With PET-MAD-S 1.6 (machine-learned potential), we obtain for Mg2Zn4SSe5 (space group Cm) a ΔH_f of -1.10 eV per atom.

Calculations on AgCu7 (space group Fm-3m) with optB86b-vdW (remark: doubtful: it includes the strain energy of another functional's geometry) yield a ΔH_f of 0.06 eV per atom.

With hybrid DFT (HSE06), we obtain for CaScSb2 (space group I4/mmm) (remark: doubtful: it includes the strain energy of another functional's geometry) a ΔH_f of -0.80 eV per atom.

With OFR2, we obtain for SnSiC2 (space group R3m) (remark: doubtful: it includes the strain energy of another functional's geometry) a ΔH_f of 0.78 eV per atom.

With TM, we obtain for CuAuInSn2 (space group P3m1) a ΔH_f of -0.01 eV per atom.

With hybrid DFT (HSE06), we obtain for Ag6CdGe (space group P4/mmm) a ΔH_f of 0.03 eV per atom.

With LAK, we obtain for Co7CuN2 (space group P4/mmm) (remark: doubtful: it includes the strain energy of another functional's geometry) a ΔH_f of 0.11 eV per atom.

Calculations on LaIr3B (space group Pm-3m) with DFT-PBEsol yield a ΔH_f of -0.46 eV per atom.

With hybrid DFT (HSE06), we obtain for ZrNb6C2N5 (space group Imm2) a ΔH_f of -1.05 eV per atom.

With SOGGA, we obtain for Al5N3Sb2 (space group I4/mmm) (remark: doubtful: it relaxed to a cell whose proportions differ from the given one's by over 8%) a ΔH_f of -0.39 eV per atom.

Calculations on Ir2PtMn (space group Pmmm) with DFT (r2SCAN) yield a ΔH_f of -0.16 eV per atom.

With r²SCAN+rVV10, we obtain for CoNi5Si3 (space group Amm2) a ΔH_f of -0.48 eV per atom.

Calculations on Co2AlSi (space group Fm-3m) (spins ferromagnetic) with DFT (r2SCAN) yield a ΔH_f of -0.53 eV per atom.

Calculations on WSeTe (space group P-1) (P-1 order) with MACE-MPA-0 (machine-learned potential) (remark: doubtful: it includes the strain energy of another functional's geometry) yield a ΔH_f of -0.29 eV per atom.

With DFT (r2SCAN), we obtain for CaHfCl6 (space group R-3) a ΔH_f of -2.34 eV per atom.

With MACE-MPA-0 (machine-learned potential), we obtain for Li3AgI4 (space group Pc) a ΔH_f of -1.12 eV per atom.